First-principles data

r2SCAN+rVV10 gives the reaction [C6H5O3P]H* + Hf(NMe2)4 → [C6H5O3P]Hf(NMe2)3* + HNMe2 (Hf(NMe2)4 = tetrakis(dimethylamido)hafnium) at a full inhibitor layer of phenylphosphonic acid (bound by PhPO3H2 + OH* → PC6H5O3* + H* + H2O; 3.3 per nm²) on amorphous HfO2 surface bearing 6.7 OH groups per nm² (1.19 nm² cell) (remark: not checked against measurements; one patch of a glass that a learned potential made) a reaction energy to the adsorbed products, relative to the separated reactants of -0.72 eV.
HSE06-D3(BJ)//r2SCAN+rVV10 gives the reaction N-H* + HfCp(NMe2)3 → N-Hf(C5H5)(NMe2)2* + HNMe2 (HfCp(NMe2)3 = (cyclopentadienyl)tris(dimethylamido)hafnium) on SiO2(101) (α-cristobalite, NH2 coverage 4.9 nm⁻²) (1.63 nm² cell) (remark: not checked against measurements; the slab has a lower form; the surface is metastable, as it has a lower form) a reaction energy to the adsorbed products, relative to the separated reactants of -0.93 eV, a reaction energy from the separated reactants to the separated products of -0.77 eV, an E(separated products) − E(separated reactants), with the surface annealed of -0.90 eV and a by-product desorption energy of 0.15 eV.
HSE06-D3(BJ)//r2SCAN+rVV10 predicts that the reaction O-H* + Ru(tmm)(CO)3 → O-Ru(CO)3(tmm·H)* (Ru(tmm)(CO)3 = tricarbonyl(trimethylenemethane)ruthenium) at a full inhibitor layer of pyridine (bound by pyridine → C5H4N* + H*; 2.0 per nm²), less one molecule per cell, on a-MoO3 with 4.1 OH/nm² (Mo native oxide model) (1.46 nm² cell) (remark: not checked against measurements; one patch of a glass that a learned potential made) has a reaction energy to the adsorbed products, relative to the separated reactants of -0.54 eV.
optB88-vdW//r2SCAN+rVV10 predicts that the reaction C4H12NSi* + NH3 → C4H14N2Si + H* at a full inhibitor layer of bis(dimethylamino)dimethylsilane (bound by SiMe2(NMe2)2 → SiC4H12N* + C2H6N*; 1.3 per nm²) on uncovered cubic TaN(100) in a distorted form (1.54 nm² cell) (remark: r2SCAN+rVV10 missed its lab check on layers' densities and losses; a structure isn't fully relaxed; its electronic state is in doubt; the ideal slab's distortion is peculiar to this cell) has a reaction energy from the separated reactants to the separated products of 1.38 eV.
optB88-vdW//r2SCAN+rVV10 gives the reaction [C4H9S]* + AlHMe2 → Me* + [C4H9S]AlHMe (AlHMe2 = hydridodimethylaluminium) at a full inhibitor layer of butanethiol (bound by BuSH → C4H9S* + ½ H2; 5.6 per nm²) on bare TiN(100) (1.78 nm² cell) (remark: not checked against measurements; other bonds change too; the reference layer relaxed to a lower form) a reaction energy from the separated reactants to the separated products of 1.31 eV.
r2SCAN+rVV10 predicts that the reaction Ru(acac)2(CO)2 → Ru(acac)2(CO)* + CO* (Ru(acac)2(CO)2 = bis(acetylacetonato)dicarbonylruthenium) at a full inhibitor layer of bis(dimethylamino)dimethylsilane (bound by SiMe2(NMe2)2 → SiC6H17N2* + ½ H2; 1.9 per nm²) on clean Ru(0001) (1.57 nm² cell) (remark: not checked against measurements; the inhibitors move aside, over an unknown barrier) has a reaction energy to the adsorbed products, relative to the separated reactants of -0.71 eV.
rev-vdW-DF2//r2SCAN+rVV10 gives the reaction C4H9O3P* + H* + H2O → BuPO3H2 + OH* at a full inhibitor layer of butylphosphonic acid (bound by BuPO3H2 → PC4H10O3* + H*; 2.8 per nm²) on wurtzite CoO(0001) with 5.7 bridging OH per nm² (a model of cobalt's native oxide) (1.40 nm² cell) (remark: r2SCAN+rVV10 missed its lab check on layers' densities and losses; other bonds change too; this method nearly closes the oxide's gap) a reaction energy from the separated reactants to the separated products of 1.53 eV.
optB88-vdW//r2SCAN+rVV10 predicts that the reaction Hf(NO3)4 → HfN4O12* (with its ring open) at a full inhibitor layer of aniline (bound by aniline → C6H6N* + ½ H2; 2.7 per nm²), less one molecule per cell, on clean W(110) (1.48 nm² cell) (remark: not checked against measurements; other bonds change too) has a reaction energy to the adsorbed products, relative to the separated reactants of -9.44 eV.
rev-vdW-DF2//r2SCAN+rVV10 gives the reaction MoO2Cl2 → MoO2Cl* + Cl* at a full inhibitor layer of aniline (bound by aniline → C6H6N* + ½ H2; 4.3 per nm²) on NiAl (110), bare (0.92 nm² cell) (remark: not checked against measurements; other bonds change too; the inhibitors move aside, over an unknown barrier) a reaction energy to the adsorbed products, relative to the separated reactants of 0.07 eV.
HSE06-D3(BJ)//r2SCAN+rVV10 gives the reaction MoOCl(μ-O)* + H2 → MoHCl(OH)(μ-O)* on Si(100)-(2×1), with one H on each dimer atom, carrying the product of Si-H* + MoO2Cl2 → Si-MoO2Cl* + HCl (with one of its O inserted into a bond of the surface) (1.18 nm² cell) (remark: not checked against measurements; a structure isn't fully relaxed; the path runs on past a lower product; the path was followed in a higher electronic state; the precursor's own reaction is doubtful) a reaction energy to the adsorbed products, relative to the separated reactants of -0.37 eV.
rev-vdW-DF2//r2SCAN+rVV10 predicts that the reaction MoO2Cl2 → MoO2Cl* + Cl* at a full inhibitor layer of butanethiol (bound by BuSH → C4H9S* + ½ H2; 5.0 per nm²), less one molecule per cell, on Mo(110), with half a layer of O in threefold hollows (2×1) (1.82 nm² cell) (remark: not checked against measurements; the reference layer relaxed to a lower form) has a reaction energy to the adsorbed products, relative to the separated reactants of 0.00 eV.